At the GGA-PBEsol level, As₃In₄N (space group Amm2, #38) (-2.25% biaxial strain in the (001) plane) shows a lowest optical phonon at the zone centre (negative if imaginary) of 33.45 cm⁻¹.

At the r²SCAN level, CuHfZr (space group P4/mmm, #123) shows a Drude plasma energy (mean over directions) of 3.364 eV, a Drude plasma energy (in the basal plane) of 3.604 eV, a Drude plasma energy (along c) of 2.823 eV, a resistivity times mean free path, ρλ (mean over directions) of 19.61 10⁻¹⁶ Ω m², a resistivity times mean free path, ρλ (in the basal plane) of 16.50 10⁻¹⁶ Ω m² and a resistivity times mean free path, ρλ (along c) of 31.44 10⁻¹⁶ Ω m².

According to DFT-LDA, LaNiZn4 (space group P-6m2) has a density of states within about 0.2 eV of the Fermi level of 0.539 states/eV per atom.

According to HSE, AgAl₃CaGe₂La₂ (space group Amm2, #38) has a formation energy of -0.61 eV per atom.

According to HSE06+BSE, SrZrO3 (space group R3c) has a refractive index at 589 nm with excitons of 2.179.

According to HISS, TiSi2S6 (space group P-31m) (remark: doubtful) has a theoretical smallest direct gap of 1.457 eV.

At the GGA-PBEsol level, Al₃CuTi₄ (space group P4/mmm, #123) shows a phonon-limited resistivity at 300 K of 23.7 μΩ cm.

According to HSE, ordered Ca₂Si₀.₅Ge₀.₅ (space group R3̄m, #166) has a theoretical smallest direct gap of 1.047 eV.

At the vdW-DF-cx level, In₃Ir₂Ti₃ (space group P6̄2m, #189) shows a theoretical band gap of 0.00 eV.

According to PET-MAD-S 1.6 (machine-learned potential), Lu3InC6N12 (space group R3) has a shear modulus (Hill average) of 25.99 GPa, a Young's modulus (Hill average) of 69.86 GPa, a highest zone-centre vibration of the computed cell of 2152 cm⁻¹, an energy of mixing from Lu2C3N6 and In2C3N6 in the R-3c structure of 2.684 meV/atom, a Poisson's ratio (Hill average) of 0.344 and a longitudinal speed of sound in a polycrystal of 4.962 km/s.

At the HSE level, SrAl3Si (space group I4mm) shows a theoretical band gap of 0.00 eV.

At the mBEEF level, LiNaS (space group P4/nmm, #129) shows a formation energy of -1.41 eV per atom.